DFT results

Within SevenNet-l3i5 (machine-learned potential), trigonal TaSiC$_{2}$ (#156) is found to have a shear modulus (Hill average) of 69.47 GPa, a Young's modulus (Hill average) of 187.1 GPa, an elastic constant C11 of 308.3 GPa, an elastic constant C12 of 131.4 GPa, an elastic constant C13 of 152.6 GPa and an elastic constant C33 of 345.0 GPa.